{"formula": "Ca5O6V", "sg": "C2/m", "case": "neutral point defect Va_{Ca} (site 2 of 3), calculated in a cell of 36 atoms", "xc": "r²SCAN", "remark": "not the ground state", "net spin magnetisation per cell [μB]": 7, "largest single-site spin moment (m_max) [μB]": 2.409}
{"formula": "Fe4MnNiPt4", "sg": "P4mm", "case": "point defect Ru_{Fe} (site 2 of 4), Ru doping level: 12.5%", "xc": "GGA-PBEsol", "remark": "not the ground state", "electronic DOS in a window of about ±0.4 eV centered on the Fermi energy [states/eV per atom]": 0.899, "spin polarization P close to the Fermi level [%]": -19.69, "net spin magnetisation per cell [μB]": 30.76, "largest single-site spin moment (m_max) [μB]": 3.408}
{"formula": "Bi3GaS3Te2Se", "sg": "Pm", "xc": "HSE", "remark": "doubtful: it includes the strain energy of another functional's geometry", "mixing enthalpy with respect to Pm Bi3GaS3Te3 and Pm Bi3GaS3Se3 [meV/atom]": -1.689}
{"formula": "La4PSSe2", "sg": "I4/mmm", "xc": "SevenNet-l3i5 (machine-learned potential)", "enthalpy of formation [eV/atom]": -1.97}